Calculated properties

Pt3Ge2 (Cmcm), (010) surface, ending in Pt over 2 Ge; r²SCAN; work function 5.0 eV
Ca(SCN)2 (C2/c), Si substituting for N; HSE06; (0/1-) thermodynamic transition level above the valence band edge 2.64 eV; (0/1-) thermodynamic transition level below the conduction band edge 1.96 eV
Ag2Ta4O11 (R-3c), C substituting for O, at (0.03, 0.28, 0.53), Wyckoff 36f; HSE06 (remark: further charges may be stable); (4+/2-) thermodynamic transition level above the valence band edge 2.44 eV; (4+/2-) thermodynamic transition level below the conduction band edge 1.69 eV
CsTl(001) surface (Fddd), top layer Cs, then Cs and 2 Tl, from the bulk band edges; HSE06; ionization potential 1.9 eV
SrAs2O6 (P-31m), interstitial Sr; r2SCAN with HSE06 band edges (remark: further charges may be stable); no-phonon line energy for hole trapping by the defect in charge state 0 3.46 eV; d_FC (hole capture, initial charge state 0) 1.21 eV; mean energy of the phonons coupled to hole capture by a centre of charge 0 52 meV; lower bound on the Huang–Rhys factor S for hole capture in charge state 0 23.1; classical barrier ΔE_b for non-radiative hole capture in the 0 charge state 1.05 eV; vertical emission energy for radiative hole capture by the 0 state 2.25 eV
Ag2ZnF5(100) surface (Cc), top layer a half layer of F, then Ag; r²SCAN; mean E_surf 0.39 J/m2; average isotropic surface stress (positive = tensile) 0.0 N/m
LaAgZnAs2(11-20) surface (P3m1), top layer LaAgZnAs2, then LaAgZnAs2, from the bulk band edges; HSE06; electron affinity 3.2 eV
MgZn2N2 (P-3m1), native Zn interstitial, chemical potentials set by the host's decomposition products; r2SCAN with HSE06 band edges (remark: further charges may be stable); defect formation energy ΔH_D,q (q = +2, E_F = E_V) 0.89 eV; defect formation energy ΔH_D,q (q = +1, E_F = E_V) 2.33 eV; defect formation energy ΔH_D,q (q = 0, E_F = E_V) 3.77 eV
LiBa2ReN4 (P21/m), Li vacancy, in the growth that favours it most; r2SCAN with HSE06 band edges (remark: further charges may be stable); defect formation energy ΔH_D,q (q = +2, E_F = E_V) 2.25 eV; defect formation energy ΔH_D,q (q = 0, E_F = E_V) 1.69 eV; defect formation energy ΔH_D,q (q = -1, E_F = E_V) 2.38 eV
MnTa2S6 (P-1); HSE06; calculated monolayer bandgap E_g 1.05 eV
BaZr0.905Sn0.095O3 (Pm-3m), random alloy; r²SCAN; average Zr–O bond length 2.10 Å; average Sn–O bond length 2.08 Å
C8H14N2O9Sr(100) surface (C2/c), top layer a half layer of SrO, then H; r2SCAN+rVV10; isotropic surface stress f (tensile positive) 0.3 N/m
Gd2Tl(10-10) surface (P6_3/mmc), top layer GdTl, then GdTl; r²SCAN; work function 3.4 eV
Ba2CaC6O6N6 (R-3), one barium and one calcium atom with their lattice sites swapped, charge: 0; r²SCAN; antisite pair formation energy (nearby sites) 1.36 eV
6H-perovskite Ba3YIr2O9(10-10) surface, top layer 2 Ba (out of Ba2Ir2), then 2 O, 2 O, 2 Ir (out of Ba2Ir2) and 4 O; r²SCAN; surface energy 1.3 J/m2
BaBi2B4O10 (P2_1/c), Bi vacancy defect, lattice site 4e (0.27, 0.65, 0.63), growth environment where the defect forms most readily; r2SCAN with HSE06 band edges; defect formation energy ΔH_D,q (q = +3, E_F = E_V) 3.26 eV; defect formation energy ΔH_D,q (q = +2, E_F = E_V) 3.03 eV; defect formation energy ΔH_D,q (q = +1, E_F = E_V) 3.71 eV; defect formation energy ΔH_D,q (q = 0, E_F = E_V) 5.25 eV; defect formation energy ΔH_D,q (q = -1, E_F = E_V) 6.28 eV; defect formation energy ΔH_D,q (q = -2, E_F = E_V) 7.11 eV
In2MoO4(TeO3)2 (P2_1/c), interstitial H; HSE06; (1+/0) thermodynamic transition level above the valence band edge 2.57 eV; (1+/0) thermodynamic transition level below the conduction band edge 1.35 eV
Nb2Cr2C3(001) surface (C2/m), top layer Cr, then C; r²SCAN; work function 4.2 eV
perovskite CsCaF3, Er substituting for Ca, optimal growth conditions for forming the defect; r2SCAN with HSE06 band edges (remark: further charges may be stable); defect formation energy with E_F halfway between the VBM and CBM -2.60 eV
hexagonal close-packed Al, Au as a dilute alloying solute; r²SCAN (remark: it replaces Al); dissolution energy from the elemental solute -0.32 eV; solute misfit volume 0.3 Å³ per solute atom; maximum binding energy between the solute and a neighbouring vacancy 0.24 eV
Mn5B6(131) surface (Cmmm), top layer B, then Mn2B2; r²SCAN; Mn magnetic moment (topmost sites, within atomic spheres) 2.84 μB
tetragonal CaWO4, Ca vacancy (v_Ca) diffusion, ion charge: 2, path: the easiest; r2SCAN on a learned potential's paths; E_mig 1.94 eV
In2TiO5(001) surface (Pnma), top layer O, then O and Ti, from the bulk band edges; HSE06; ionization potential 8.5 eV
AgSnO(AsO4) (C2/c), F on O's site, site 4e at 0 0.08 0.25; HSE06; (1+/0) thermodynamic transition level above the valence band edge 2.25 eV; (1+/0) thermodynamic transition level below the conduction band edge 0.04 eV